Computed values

Within r2SCAN+SOC, the (001) facet of NaCl-type TlBr (6.8 Å thick film) (remark: doubtful: it includes the strain energy of another functional's geometry) is found to have a surface energy of 0.08 J/m2. Within SevenNet-0 (machine-learned potential), the (100) facet of KCo2SbAs (I4mm, no. 107) (5.7 Å thick film) is found to have a surface energy of 0.76 J/m2. Within DFT (PBE), the (010) facet of TaNbC2 (C2/m, no. 12) (9.5 Å thick film) is found to have a surface energy of 3.11 J/m2. Within PET-MAD-S 1.6 (machine-learned potential), the (10-10) facet of Pt2CuAl6 (P-3m1, no. 164) (14.3 Å thick film) is found to have a surface energy of 1.68 J/m2. Within DFT (PBEsol), the (110) facet of NbCoPb (F-43m, no. 216) (8.5 Å thick film) is found to have a surface energy of 1.97 J/m2. Within SevenNet-0 (machine-learned potential), the (0001) facet of Zn2Ti3O8 (R-3m, no. 166) (14.1 Å thick film) is found to have a surface energy of 0.27 J/m2. The (0001) surface of D019 MoRh3 (P63/mmc) (8.7 Å film) was studied in DFT (PBEsol) (remark: doubtful: it includes the strain energy of another functional's geometry), where its surface energy equals 2.72 J/m2. The (110) facet of YScN2 (P4/mmm, no. 123) (7.1 Å thick film) was studied in WC (remark: doubtful: it includes the strain energy of another functional's geometry), where its surface energy equals 1.20 J/m2.